First-principles data

Compound; Symmetry; Theory; Remark; Mixing energy relative to Ru and Fe in the Fm-3m structure [meV per atom]
cubic RuFe3; Pm-3m, No. 221; DFT-r2SCAN; doubtful: it includes the strain energy of another functional's geometry; 36.81